Simulation summary

compound  symmetry  system  method  remark  ΔE$_{sub}$ [eV]
NiAs-type AlP  P63/mmc  Mo substituting for Al, 1 in 24  HSE06  -  0.56
Hf$_{3}$Cu$_{2}$Zn$_{3}$  P$\bar{6}$2m  Ag atom occupying a Cu lattice site (Ag$_{Cu}$), on 1 of 6 sublattice sites  r2SCAN+rVV10  -  0.85
BaMnCO$_{3}$F$_{2}$  P6$_{3}$/m  N atom occupying an O lattice site (N$_{O}$), on 1 of 18 sublattice sites  PBEsol  -  2.70
B20 PdAl  -  W atom occupying a Pd lattice site (W$_{Pd}$), on 1 of 16 sublattice sites  PET-OMat-S (machine-learned potential)  -  3.41
ScZn$_{2}$Ga$_{2}$  I4/mmm  Tl atom occupying a Ga lattice site (Tl$_{Ga}$), on 1 of 10 sublattice sites  r2SCAN  -  1.33
Mg$_{2}$In$_{9}$Bi  P4/mmm  Cd atom occupying a Mg lattice site (Cd$_{Mg}$), on 1 of 4 sublattice sites  vdW-DF2  doubtful: it includes the strain energy of another functional's geometry  -0.04
alpha-tin  -  Se on a lattice site (Se$_{Sn}$), on 1 of 32 sublattice sites  MACE-MPA-0 (machine-learned potential)  -  0.34
germanium diselenide  I$\bar{4}$2d  I atom occupying a Se lattice site (I$_{Se}$), on 1 of 32 sublattice sites  r2SCAN  -  1.17
2H-tantalum disulfide  -  Zr atom occupying a Ta lattice site (Zr$_{Ta}$), on 1 of 8 sublattice sites  rVV10  -  -0.72
CuBSe$_{2}$  Pna2$_{1}$  Cl atom occupying a Se lattice site (Cl$_{Se}$) (site 1 of 2), on 1 of 16 sublattice sites  HSE06  doubtful: it includes the strain energy of another functional's geometry  1.47
phi-AgIn2  I4/mcm  Au substituting for In, 1 in 16  r2SCAN+rVV10  -  0.12
PtGaSi  F$\bar{4}$3m  Sb atom occupying a Si lattice site (Sb$_{Si}$), on 1 of 8 sublattice sites  r2SCAN  -  0.42